Ca3SbBrCl2 (P4/mmm) by DFT (PBEsol) -> vL (polycrystal) 4.518 km/s, shear sound speed (polycrystalline) 2.653 km/s, Debye temperature (elastic) 282.2 K
BaCa5Sr3Mg3 (Cmm2) by DFT (PBEsol) -> vL (polycrystal) 3.588 km/s, shear sound speed (polycrystalline) 2.034 km/s, Debye temperature (elastic) 197.4 K
LaCu5 (F-43m) by PET-OMat-S (machine-learned potential) -> vL (polycrystal) 3.818 km/s, shear sound speed (polycrystalline) 1.512 km/s, Debye temperature (elastic) 204.5 K [experiment: LaCu5 (Haucke compound, P6/mmm): Debye temperature = 258.9 K (polycrystal, calorimetric, low-temperature calorimetry)]
Mg2CdZnSe3S (Cm) by DFT (PBEsol) -> vL (polycrystal) 4.323 km/s, shear sound speed (polycrystalline) 2.049 km/s, Debye temperature (elastic) 235.4 K
MgCd3Te2S2 (Fmm2) by DFT (PBEsol) -> vL (polycrystal) 3.708 km/s, shear sound speed (polycrystalline) 1.733 km/s, Debye temperature (elastic) 189.8 K
Nb4Rh4SbP3 (P-43m) by DFT (PBEsol) -> vL (polycrystal) 5.175 km/s, shear sound speed (polycrystalline) 1.563 km/s, Debye temperature (elastic) 206.0 K
Y10ZnIn (I4/mmm) by DFT (PBEsol) -> vL (polycrystal) 3.904 km/s, shear sound speed (polycrystalline) 2.190 km/s, Debye temperature (elastic) 236.9 K
Zr8CoNi3 (P422) by DFT (PBEsol) -> vL (polycrystal) 4.662 km/s, shear sound speed (polycrystalline) 1.848 km/s, Debye temperature (elastic) 239.4 K
NbTiSiGe3 (C2) by DFT (PBEsol) -> vL (polycrystal) 6.451 km/s, shear sound speed (polycrystalline) 3.927 km/s, Debye temperature (elastic) 520.5 K
ZrIrCoAl (F-43m) by PET-OMat-S (machine-learned potential) -> vL (polycrystal) 5.103 km/s, shear sound speed (polycrystalline) 2.453 km/s, Debye temperature (elastic) 331.2 K
Ba2MgSeO6 (Fm-3m) by PET-OMAD-S (machine-learned potential) -> vL (polycrystal) 6.082 km/s, shear sound speed (polycrystalline) 3.547 km/s, Debye temperature (elastic) 504.6 K
GeSi11 (Pmm2) by DFT-LDA -> vL (polycrystal) 8.203 km/s, shear sound speed (polycrystalline) 4.853 km/s, Debye temperature (elastic) 590.2 K